We ran r²SCAN on AlV3C2 (space group P6_3/mmc, no. 194) and found that its V/N is 10.9 A^3/atom.